According to HSE, Hf on Al's site next to interstitial H in wurtzite AlN (P63mc) (charge -1, spin 1/2, about C1 symmetry, nucleus: N with 4 Al at 1.86 to 1.91 Å, 3.62 Å from the atom with the most spin) has an isotropic ¹⁴N hyperfine coupling a of 26.2 MHz, an axial ¹⁴N hyperfine coupling b (A∥ = a + 2b) of 1.77 MHz, a quadrupole coupling eQVzz/h of ¹⁴N of -0.22 MHz, a field-gradient asymmetry η of 0.61, a net spin on the atom (in its Voronoi cell) of 0.050 electrons and a net s spin on the atom (in its PAW sphere) of 0.008 electrons. At the DD-PBE0 on HSE06 geometries level, S on N's site next to a vacancy of Ga in wurtzite GaN (P63mc) (charge +1, spin 3/2, about C3v symmetry, nucleus: N with 4 Ga at 1.94 to 1.96 Å, 2.98 Å from the atom with the most spin, mean of 6 alike) (remark: the ground state is unsure) shows an isotropic ¹⁴N hyperfine coupling a of 1.26 MHz, an axial ¹⁴N hyperfine coupling b (A∥ = a + 2b) of 0.74 MHz, a quadrupole coupling eQVzz/h of ¹⁴N of -0.07 MHz and a net spin on the atom (in its Voronoi cell) of 0.038 electrons. According to HSE, the H_i-B_N associate in hexagonal BN (at the measured lattice, charge 0, spin 1/2, about Cs symmetry, nucleus: N with 3 B at 1.43 to 1.46 Å, 2.66 Å from the atom with the most spin, mean of 2 alike) has an isotropic ¹⁴N hyperfine coupling a of 2.90 MHz, an axial ¹⁴N hyperfine coupling b (A∥ = a + 2b) of 1.67 MHz, a quadrupole coupling eQVzz/h of ¹⁴N of 0.44 MHz, a field-gradient asymmetry η of 0.86, a net spin on the atom (in its Voronoi cell) of 0.021 electrons and a net s spin on the atom (in its PAW sphere) of 0.001 electrons.